DFT results

orthorhombic Ba3Sb2O (space group Pbam), Pb-on-Sb substitution (site 2 of 2), 1 in every 16 substituted by r2SCAN -> unit cell dimension a 12.61 Å, b 12.90 Å, c-axis lattice parameter 5.081 Å, average distance from the dopant site to its nearest neighbor 2.908 Å, change in cell volume per atom 0.544 %
monoclinic Ca4PdIn (space group C2/c), (110) surface, 14.5 Å slab by r2SCAN+rVV10 -> density of states N(E) averaged over approximately EF ± 0.2 eV 0.607 states/eV per atom
trigonal CeTi2O6 (space group P-31m), (10-11) surface, 13.0 Å slab by HSE06 -> electron affinity 4.59 eV
orthorhombic SrYCuS3 (space group Cmcm), Cd-on-Y substitution, 1 in every 6 substituted by r2SCAN -> unit cell dimension a 3.920 Å, b 13.04 Å, c-axis lattice parameter 10.25 Å, avg. dopant–NN distance (6 neighbors) 2.744 Å, change in cell volume per atom 0.121 %
hexagonal La3IrNi2Sn3 (space group P-62m), (10-10) surface, 19.2 Å slab by r2SCAN -> vacuum work function 2.63 eV
tetragonal Ca2MgCu4 (space group I4/mcm), (101) surface, 6.0 Å slab by HSE06 (remark: doubtful: it includes the strain energy of another functional's geometry) -> surface formation energy 0.80 J/m^2
rhombohedral RbCaCl3 (space group R3c), neutral interstitial Rb, vs. pure elements, 30 atoms/cell by PBEsol+D3 (remark: doubtful: it includes the strain energy of another functional's geometry) -> formation enthalpy 1.51 eV
tetragonal Sc4ZrAg (space group P4/mmm) by PBEsol (remark: without LO-TO splitting) -> highest-frequency Γ mode without LO–TO splitting 192 cm-1